Calculated properties

- rhombohedral YOF: mBJ electron effective mass m* 1.40 m_e
- GaAl6As7 [R3m]: GGA-PBE electron effective mass m* 0.10 m_e
- rock-salt CsF [Fm-3m], at 2 GPa: WC electron effective mass m* 0.39 m_e
- CrSi2 [P6422], -1.2% uniaxial strain along [0001]: rSCAN electron effective mass m* 0.90 m_e; vs measured: unstrained CrSi2 (C40, P6222): electron mass 12 m_e (density-of-states)
- SnPbZr2O6 [#25]: LDA electron effective mass m* 0.35 m_e
- K2TaBiO6 [Fm-3m]: r2SCAN+D3(BJ)-ATM electron effective mass m* 0.27 m_e
- InAl2GaPAs3 [#6], +1.5% (001) biaxial strain: RPBE (remark: doubtful) electron effective mass m* 0.09 m_e
- ScGaAl2Sb4 [Cm]: r²SCAN (remark: doubtful) electron effective mass m* 0.31 m_e
- cubic SrZrO3 [Pm-3m], +3% biaxial strain in the (111) plane, other dimensions held: TPSS electron effective mass m* 0.51 m_e
- SnSi7C8 [#6], applied [010]–[100] shear of +4.5%: LDA electron effective mass m* 0.34 m_e
- BaTiO2S [#123]: GGA-PBEsol electron effective mass m* 0.34 m_e
- Mg2CdCaSe4 [Cm]: PBE+D3(BJ) electron effective mass m* 0.20 m_e
- SrBiSe2F, isolated sheet: GGA-PBEsol electron effective mass m* 0.11 m_e
- Cs6ZnSnS6 [Cm]: GGA-PBEsol electron effective mass m* 0.42 m_e
- In2Ga2AlN5 [Imm2], +2% biaxial strain in the (001) plane: GGA-PBEsol electron effective mass m* 0.11 m_e
- GaBN2 [#160], at a pressure of 5 GPa: r²SCAN electron effective mass m* 0.43 m_e
- Li2VNbO6 [#38]: GGA-PBE (remark: doubtful) electron effective mass m* 5.55 m_e
- BaPbTi2O6 [#25]: GGA-PBE (remark: doubtful) electron effective mass m* 0.85 m_e
- T-phase BiFeO3, +0.8% (001) biaxial strain: mBJ electron effective mass m* 0.76 m_e
- La2ScLuO6 [#123]: GGA-PBE electron effective mass m* 0.93 m_e
- zinc-blende TiC [F-43m]: LDA (VWN) electron effective mass m* 0.55 m_e
- BaSrZr2O6 [#225], at a pressure of 8 GPa: GGA-PBEsol electron effective mass m* 0.47 m_e
- Pb2TiSnO6 [I4/m], +1% biaxial strain in the (110) plane, other dimensions held: LDA (remark: doubtful) electron effective mass m* 0.33 m_e
- ScBi2AlO6 [R3], +3% biaxial strain in the (0001) plane, other dimensions held: GGA-PBEsol electron effective mass m* 0.56 m_e
- GeSi7 [#160], -1.5% (0001) biaxial strain: GFN1-xTB (tight binding) electron effective mass m* 0.33 m_e
- HgAl2SiO6 [#164]: optB88-vdW (remark: doubtful: the gap is so narrow that the bands may be inverted) electron effective mass m* 0.32 m_e
- Ba2In2O5 [Ima2], -1.5% uniaxial strain along [100]: GGA-PBEsol electron effective mass m* 0.25 m_e
- KLiSnN2 [#115]: GGA-PBEsol electron effective mass m* 0.19 m_e
- Ce2SrPbO6 [#146], -3% (11-20) biaxial strain, out-of-plane dimension fixed: GGA-PBEsol (remark: doubtful) electron effective mass m* 8.75 m_e
- CaSO4 [#31]: PW91 electron effective mass m* 0.53 m_e
- chalcopyrite AgAlTe2, +1.6% (001) biaxial strain, out-of-plane dimension fixed: r²SCAN electron effective mass m* 0.13 m_e
- BaSnBr4 [P4/nmm], on the lattice of PbSnBr4: LDA electron effective mass m* 0.55 m_e